Calculated properties

## hydrolysis of the Si–O bond of Si(CH₃)F₂-OSiH₃ (a low-k organosilicate cluster model) in aqueous solution, extra explicit H2O: 3, medium: pure water, mechanism: associative
DLPNO-CCSD(T)/CBS//B3LYP-D4 plus ωB97M-V/SMD solvation results
remark: this method missed its lab check
Gibbs energy barrier at 25 °C (largest rise from the reactants or any minimum reached first): 86.1 kJ/mol
log10 of the Eyring rate per bond in s⁻¹ (25 °C, in pure water): -2.3

## ZnTe (F-43m) with Sb on 6.25% of the Te sites (1.1×10²¹ cm⁻³), periodic array of neutral dopants, at the undoped r2SCAN+rVV10 lattice, no spin-orbit coupling
TASK on r2SCAN geometries results
remark: not checked against measurements
Fermi level below the valence band edge (undoped host with as many holes in rigid bands): 0.258 eV
density of states at the Fermi level (undoped host with as many holes in rigid bands): 6.8e+21 per eV per cm³

## InP (indium(III) phosphide) (space group F4̄3m), periodically ordered alloy containing 1 B_In per 8 In lattice sites, electrically neutral F4̄3m cell of In₇BP₈, tensile test along [111], fully relaxed apart from the imposed strain
r2SCAN results
remark: the structure may change to another form before the highest stress
volume change (at 5.3% tensile strain): 3.4 %
volume change (at 7.8% tensile strain): 5.2 %
volume change (at 10.3% tensile strain): 7.0 %
volume change (at 12.8% tensile strain): 9.0 %
volume change (at 15.3% tensile strain): 10.9 %
volume change (at 17.8% tensile strain): 12.9 %

## gallium zinc oxide (amorphous, 5 Ga per 1 Zn), O atom (bonded to 3 Ga; 3.35 Å from the defect) at interstitial H (charge +1; as a hydroxyl; nearest metals Ga at 2.4 Å, Zn at 2.5 Å, Ga at 3.0 Å, Ga at 3.1 Å and Ga at 3.2 Å)
r2SCAN results
remark: such values missed their lab check; a learned potential made the glass
quadrupole coupling C_Q of ¹⁷O: 4.26 MHz
field-gradient asymmetry η: 0.34

## hydroxylated α-Al2O3(0001), with 15.3 bridging OH per nm², surface O atom (bonded to 2 Al, and to Ta of the adsorbate; 0.1 Å above the adsorbate-free surface's top heavy atom; one of 2 alike) beside the adsorbed product of the step O-H* + O-TaCl4* → (O)2TaCl3* + HCl (earlier: TaCl5 binds at O-H and loses Cl as HCl), coverage 0.73 per nm²
r2SCAN+rVV10 results
remark: the product may have lower forms
shortest bond length O-Al: 1.83 Å
longest bond length O-Al: 2.09 Å
bond length O-Ta (to the adsorbate): 1.88 Å

## Ge solute at the (101̄3)[12̄10] symmetrical tilt grain boundary in hcp Ru, area per solute atom of 0.67 nm²
RPBE results
remark: only its sign in r2SCAN was checked against measurements
Rice-Wang change in the work of separation per solute atom (negative if embrittling) (solute left where the cleavage finds it): -1.31 eV

## unmodified TiC (100) surface, ordered monolayer of the thiol C4H10S (R-SH → RS* + ½ H2, R = butyl), areal density 5.36 nm⁻², 1-molecule supercell
rev-vdW-DF2 results
remark: this kind of calculation missed its lab check; such tilts were far too large
tilt of the tails from the surface normal: 24 degrees

## hydroxylated monoclinic HfO2(-111), with 2.3 terminal OH and 2.3 bridging OH per nm², C atom (in a molecule with no bond to the surface; bonded to 3 H and C; one of 2 alike) of intact adsorbed Ru(EtCp)2, coverage 0.76 per nm²
r2SCAN ΔSCF on r2SCAN+rVV10 geometries results
remark: its lab check passed, but had no case like this
core-level C 1s binding energy (from the vacuum level of the adsorbate-free surface, calibrated to one measured line): 289.82 eV

## wurtzite gallium(III) nitride, complex formed by a Mn atom occupying a Ga lattice site and a B atom occupying a Ga lattice site (MnGa–BGa), charge -1, C1 symmetry, local vibrational mode: the 3rd highest of 7, mostly of atoms other than the defect's B, in a phonon gap
HSE06 at r2SCAN's lattice results
remark: its lab check passed, but had no case like this
harmonic wavenumber: 512 cm-1

## Mo (molybdenum) (space group Im3̄m), interstitial N-N pair, 108-site supercell, N–N distance 3.07 Å, 2 shared host neighbors, each N coordinated by 6 Mo
PBEsol on rescaled r2SCAN geometries results
remark: not checked against measurements; the interaction reaches far, so further shells and periodic images may matter
binding energy (positive if they attract): 0.207 eV

## interstitial O in amorphous In-Ga-Zn-O with an In:Ga:Zn atomic ratio of 1:1:2, mean across sites
r2SCAN + transition-state theory results
remark: a learned potential made the glass; not checked against measurements; it may sooner change its charge at some sites; a lower hop is often missed
log10 of the lowest-barrier hop's rate per second (charge -2, the spare oxide ion moves on, at 100 °C): 1.8
log10 of the lowest-barrier hop's rate per second (charge -2, the spare oxide ion moves on, at 250 °C): 5.1
log10 of the lowest-barrier hop's rate per second (charge -2, the spare oxide ion moves on, at 400 °C): 7.0

## antipolar o-HfO₂ (Pbca) with 6.25% Sc cation substitution compensated by 1.56% vacancies on the O sublattice, Hf₃₀Sc₂O₆₃ SQS supercell, one configuration, matched to the polar phase's (111) plane at +1% biaxial strain, own lowest-energy orientation
r2SCAN+rVV10 results
remark: not checked against measurements
energy relative to the polar Pca21 film: -8.6 meV per formula unit

## wurtzite aluminum nitride (space group P6₃mc), complex formed by a vacancy on the Al sublattice and a Si atom occupying an Al lattice site (VAl–SiAl), charge 0, spin 1, about C1 symmetry, nucleus: Al with 4 N at 1.87 to 1.90 Å, 1.87 Å from the atom with the most spin
r2SCAN on HSE06 geometries results
remark: the isotropic part lacks core polarization
isotropic ²⁷Al hyperfine coupling a: -14.3 MHz
axial ²⁷Al hyperfine coupling b (A∥ = a + 2b): 0.38 MHz

## Mn on the Mo site at the (103)[010] symmetric tilt grain boundary in C11b MoSi₂, area per solute atom of 0.99 nm²
PBEsol results
remark: not checked against measurements
segregation energy from a substitutional site in bulk MoSi2 (negative if bound) (most stable site): -0.17 eV

## rocksalt-structured GaN with 25% of its cation sites taken by Mg and 25% by Sn, zero external stress, random alloy modelled by one Ga₂₄Mg₁₂Sn₁₂N₄₈ SQS
PBEsol results
remark: the same calculation in r2SCAN+rVV10 missed its lab check
energy relative to the wurtzite phase: 379.6 meV per formula unit

## the reaction SiH2I2* → SiH2I* + I* on Co/Si-terminated CoSi2(110)
rev-vdW-DF2 results
remark: not checked against measurements
reaction energy (each species adsorbed separately): -1.14 eV

## AlN:Li,Ti (2.08 and 4.17 cat%, respectively), layered hexagonal structure with the layers fixed flat, zero external stress, random alloy modelled by one Al₄₅Ti₂LiN₄₈ SQS
r2SCAN+rVV10 results
remark: not checked against measurements
energy relative to the wurtzite phase: 168.3 meV per formula unit

## OH-terminated α-cristobalite SiO₂(101), 4.9 single SiOH/nm², reaction O-Sc(C5H5)2* + O3 → O-Sc(C5H5)(C5H5O3)* (oxidant's insertion; following O-H* + ScCp3 → O-Sc(C5H5)2* + CpH; the grafted Sc is bonded to one O and one OH of the surface), surface cell area 1.63 nm²
r2SCAN+rVV10 results
remark: not checked against measurements; one determinant describes ozone poorly
activation barrier (from the adsorbed state): 0.21 eV
transition-state energy (relative to the separated reactants): -0.44 eV
reverse barrier: 0.80 eV

## single adatom of Sn on a one-layer-thick MoSe₂ sheet, adsorbed without reacting with the surface
r2SCAN+rVV10 results
remark: this method missed its lab check
binding energy against the free atom (positive if bound): 1.12 eV

## bixbyite yttria, complex formed by a vacancy on the Y sublattice and a N atom occupying an O lattice site (VY–NO), charge 0, spin 1, on the Y site with 6 O at a mean 2.28 Å, about C1 symmetry, nucleus: O with 1 N at 1.26 Å and 2 Y at 2.61 to 2.63 Å, 1.26 Å from the atom with the most spin
HSE06 results
isotropic ¹⁷O hyperfine coupling a: -26.9 MHz
axial ¹⁷O hyperfine coupling b (A∥ = a + 2b): 24.7 MHz
quadrupole coupling eQVzz/h of ¹⁷O: -8.11 MHz
field-gradient asymmetry η: 0.23
net spin on the atom (in its Voronoi cell): 0.546 electrons
net s spin on the atom (in its PAW sphere): 0.009 electrons

## a free-standing (001) film of 6 cation layers cut from tetragonal (P42/nmc) Hf0.5Zr0.5O2, indexed on a 3.6 × 3.6 × 5.2 Å cell, Hf and Zr in alternate planes, at +1.5% biaxial strain, bare
HSE06 on r2SCAN+rVV10 geometries results
remark: not checked against measurements; it may have no barrier to the lower form; only metastable; the k-mesh can miss a band edge
ionisation energy (mean of both faces): 8.23 eV
electron affinity (mean of both faces): 2.79 eV
computed band gap (counting any surface states): 5.43 eV

## amorphous oxide with a metal composition of In:Ga:Zn = 1:4:1, O atom (bonded to 1 In and 2 Ga; 2.44 Å from the defect) at interstitial H (charge -1; as a hydroxyl; nearest metals Ga at 2.3 Å, Ga at 2.5 Å, Ga at 2.5 Å, Ga at 2.6 Å and Ga at 2.7 Å)
r2SCAN results
remark: not checked against measurements; a learned potential made the glass; it may ionize in a larger cell; metals trap two of the electrons, and in HSE06 such forms are almost never as stable as charge +1; without the cell's charged background, about 0.2 eV higher per unit of positive charge; with the core hole its sign may differ
initial-state O 1s binding-energy shift (relative to its element's mean in the defect-free film): -0.12 eV
initial-state O 1s binding-energy shift (relative to the same atom without the defect): -0.15 eV

## N_O with added H near the a-Al₂O₃/a-InGaZn₄O₇ interface, 2.2 Å into the a-InGaZn₄O₇ from interface 1
TASK results
remark: one site in one model; one charge is only metastable; the glass itself may hold the carrier; the passivant doesn't stay bonded at the defect; includes a wider rearrangement of the stack; its depth differs with its charge; the same calculation in HSE06 missed its lab check
transition level above valence band of amorphous InGaZn4O7 (+3/+2): -0.24 eV

## InN (112̄0) surface, otherwise clean, reaction H2O(g) + CH3* → OH* + CH4(g) (exchange with a surface group; the molecule's H atom bonds to the surface group's C atom, and the rest of the molecule stays on the surface) at a surface In atom, neighbouring N atom carrying H, lateral cell area 1.40 nm²
HSE06-D3(BJ)//r2SCAN+rVV10 results
remark: not checked against measurements
activation barrier (from the adsorbed state): 1.32 eV
transition-state energy (relative to the separated reactants): -0.01 eV